Simulation summary

formula & functional & remark & result \\
\hline
CuScO$_{2}$(11$\bar{2}$0)/Ga$_{2}$AsP(100) [zincblende (110)] interface & r2SCAN+rVV10 & - & work of separation W$_{sep}$ 1.00 J/m²; minimum distance across the interface d$_{min}$ 2.01 Å; interface dipole Δ -1.81 eV \\
InGaAs$_{2}$(001)/VH$_{2}$ interface & r2SCAN with HSE06 band edges & this method failed its lab check & electron Schottky barrier -0.21 eV; hole Schottky barrier 0.73 eV \\
Al$_{0.9}$B$_{0.1}$O$_{0.6}$N$_{0.6}$ in contact with GaN & r2SCAN with hybrid band edges & a learned potential made the glass; this method failed a lab check: barrier for electrons & conduction band offset (CBO, Al$_{0.9}$B$_{0.1}$O$_{0.6}$N$_{0.6}$ relative to GaN) 1.787 eV \\
I-42d ZnGeAs2(101) on I-42d CdSnP2(101), fit 3 & HSE06 & not checked against measurements & hole barrier from ZnGeAs$_{2}$ into CdSnP$_{2}$ 0.41 eV; electron barrier from CdSnP$_{2}$ into ZnGeAs$_{2}$ 0.25 eV \\
CuAu(101)/α-silicon nitride-structured Si$_{3}$N$_{4}$(0001) & r2SCAN+rVV10 with HSE06 band edges & - & electron Schottky barrier 3.97 eV \\
Hf$_{0.8}$Ti$_{0.2}$O$_{1.45}$N$_{0.36}$ in contact with Ge & r2SCAN & a learned potential made the glass; this method failed its lab check & ρ (insulator) 8.243 g/cm^3; electronic dielectric constant of the gate insulator 4.858 \\
GaP(110)/TiSi interface & r2SCAN with HSE06 band edges & this method failed a lab check: a barrier's change between two contacts on one III–V crystal; this method failed a lab check: a barrier's change between two nitrides or other such compounds on Si or Ge & electron Schottky barrier 1.00 eV; hole Schottky barrier 1.23 eV \\
Mo$_{0.5}$W$_{0.5}$S$_{2}$/WSi$_{2}$N$_{4}$ bilayer & HSE06 with r2SCAN's spin-orbit shift & - & computed bandgap of WSi$_{2}$N$_{4}$ 2.730 eV; computed bandgap of Mo$_{0.5}$W$_{0.5}$S$_{2}$ 2.051 eV \\
P63/mmc Cd(10-10) on I-42m Cu2CdGeSe4(001) & r2SCAN+rVV10 & - & minimum distance across the interface d$_{min}$ 2.65 Å; interface dipole Δ -0.27 eV \\
GeS(100) covered by Ba$_{3}$V$_{2}$O$_{8}$(01$\bar{1}$5) & r2SCAN+rVV10 with HSE06 band edges & - & hole barrier from Ba$_{3}$V$_{2}$O$_{8}$ into GeS -2.78 eV; electron barrier from GeS into Ba$_{3}$V$_{2}$O$_{8}$ 0.88 eV \\
C2/m As2Te3(100) on R-3m Ba3Nb2O8(0001) & r2SCAN+rVV10 with HSE06 band edges & - & hole barrier from As$_{2}$Te$_{3}$ into Ba$_{3}$Nb$_{2}$O$_{8}$ 1.74 eV; electron barrier from Ba$_{3}$Nb$_{2}$O$_{8}$ into As$_{2}$Te$_{3}$ -3.78 eV \\
P42/mnm V8N(210) on P42/mnm MgF2(110) & r2SCAN+rVV10 & this method failed a lab check: work of separation & work of separation W$_{sep}$ 0.95 J/m² \\